gas-phase dissociative ionization e⁻ + AcOtBu → (CH3)3COC(O)CH2 + H⁺ + 2 e⁻, parent molecule: tert-butyl acetate by B2GP-PLYP-D3(BJ)//ωB97X-D3(BJ) (remark: this method's mean absolute error is over its lab check's limit) => thermochemical threshold energy at 0 K 17.69 eV
the gas-phase dissociative electron attachment e⁻ + WOCl4(OMe2) → WCl4(OMe2) + O⁻ by ωB97M-V//ωB97X-D3(BJ) (remark: not checked against measurements) => thermochemical threshold energy at 0 K 4.22 eV
dissociative attachment process e + AuCl(CO) → Cl⁻ + Au(CO) in the gas phase by PBE0-D3(BJ)//ωB97X-D3(BJ) (remark: not checked against measurements) => thermochemical threshold energy at 0 K 1.09 eV
gas-phase negative ion formation via e⁻ + CoH₂ → CoH⁻ + H by r2SCAN-D4//ωB97X-D3(BJ) (remark: not checked against measurements; a ground state's spin is unsure) => thermochemical threshold energy at 0 K 1.50 eV
dissociative attachment process e + SeH(NCO) → H⁻ + Se(NCO) in the gas phase by ωB97M-V//ωB97X-D3(BJ) (remark: not checked against measurements) => thermochemical threshold energy at 0 K 2.18 eV
gas-phase dissociative ionization e⁻ + BCl3(SMe2) → BCl3⁺ + Me2S + 2 e⁻ by B2GP-PLYP-D3(BJ)//ωB97X-D3(BJ) (remark: not checked against measurements) => thermochemical threshold energy at 0 K 12.08 eV
the gas-phase dissociative electron attachment e⁻ + Al(NCO)3 → Al(NCO)2⁻ + NCO by ωB97M-V//ωB97X-D3(BJ) (remark: not checked against measurements) => thermochemical threshold energy at 0 K 2.92 eV
gas-phase dissociative ionization e⁻ + SiH2MeCl → SiH2Cl⁺ + CH3 + 2 e⁻ by B2GP-PLYP-D3(BJ)//ωB97X-D3(BJ) (remark: not checked against measurements) => thermochemical threshold energy at 0 K 11.62 eV
gas-phase dissociative ionization e⁻ + Ru(allyl)Br → RuBr + allyl⁺ + 2 e⁻ by r2SCAN-D4//ωB97X-D3(BJ) (remark: not checked against measurements) => thermochemical threshold energy at 0 K 11.50 eV
the gas-phase dissociative ionization e⁻ + Ru(CO)3(tBu-dad) → Ru(CO)2(tBu-dad)⁺ + CO + 2 e⁻, tBu-dad: 1,4-di-tert-butyl-1,4-diazabutadiene by ωB97M-V//ωB97X-D3(BJ) (remark: not checked against measurements; far from the other functionals) => thermochemical threshold energy at 0 K 6.80 eV
the gas-phase dissociative ionization e⁻ + IrMeCl3 → IrCl3⁺ + CH3 + 2 e⁻ by B2GP-PLYP-D3(BJ)//ωB97X-D3(BJ) (remark: not checked against measurements; a ground state's spin is unsure) => thermochemical threshold energy at 0 K 11.60 eV
gas-phase DI channel e⁻ + RuF₄ → 2e⁻ + RuF₃⁺ + F by PBE0-D3(BJ)//ωB97X-D3(BJ) (remark: not checked against measurements; a ground state's spin is unsure) => thermochemical threshold energy at 0 K 14.06 eV